Calculations on the reactant complex for gas-phase oxidative addition of SiH₂Cl₂ to RhCl(CO) to give RhH(SiHCl₂)Cl(CO) (triplet) with r²SCAN-D4//ωB97X-D3(BJ) (remark: not checked against measurements) yield an enthalpy relative to the separated reactants at 298 K of -47.1 kJ mol⁻¹.
With ωB97M-V//ωB97X-D3(BJ), we obtain for the initial complex of SiCl(CH₃)₃ with BH₃ on the gas-phase ligand-exchange pathway to SiH(CH₃)₃ + BH₂Cl (singlet) (remark: not checked against measurements) an enthalpy relative to the separated reactants at 298 K of -24.7 kJ mol⁻¹.
Calculations on the reactant complex of the gas-phase abstraction Rh(MeCp)(chd) + H → Rh(cyclo[C(CH2)CHCHCHCH])(chd) + H2 (doublet; chd: 1,3-cyclohexadiene) with ωB97M-V//ωB97X-D3(BJ) (remark: not checked against measurements) yield an enthalpy relative to the separated reactants at 298 K of -114.3 kJ mol⁻¹.
Calculations on the initial complex of Rh(CH₂CHCH₂)(CO)₂ with BH₃ on the gas-phase ligand-exchange pathway to RhH(CO)₂ + BH₂CH₂CHCH₂ (singlet) with PBE0-D3(BJ)//ωB97X-D3(BJ) (remark: not checked against measurements) yield an enthalpy relative to the separated reactants at 298 K of -52.2 kJ mol⁻¹.
With PW6B95-D3(BJ)//ωB97X-D3(BJ), we obtain for the product complex of the gas-phase protolysis Ti(N(CH3)2)4 + N2H4 → Ti(N(CH3)2)3(NH2NH) + HN(CH3)2 (singlet) (remark: not checked against measurements) an enthalpy relative to the separated reactants at 298 K of -42.8 kJ mol⁻¹.
With PBE0-D3(BJ)//ωB97X-D3(BJ), we obtain for the product complex of the gas-phase reaction MoOF4 + SiH(NH2)3 → MoH(O)F3 + SiF(NH2)3 (singlet; second reactant: a molecular model of a hydride on nitride; surface modeled: silicon nitride) (remark: not checked against measurements) an enthalpy relative to the separated reactants at 298 K of -119.6 kJ mol⁻¹.
Calculations on the initial complex of MoO₂Cl₂ with AlH(CH₃)₂ on the gas-phase ligand-exchange pathway to MoH(O)₂Cl + Al(CH₃)₂Cl (singlet) with PBE0-D3(BJ)//ωB97X-D3(BJ) (remark: not checked against measurements) yield an enthalpy relative to the separated reactants at 298 K of -83.9 kJ mol⁻¹.
With PW6B95-D3(BJ)//ωB97X-D3(BJ), we obtain for a reaction intermediate of Ga(C₂H₅)₃ + Al(CH₃)₃ → Ga(C₂H₅)₂(CH₃) + Al(C₂H₅)(CH₃)₂ (ligand exchange, gas phase) (singlet, with both the old and the new bonds) (remark: not checked against measurements) an enthalpy relative to the separated reactants at 298 K of -65.7 kJ mol⁻¹.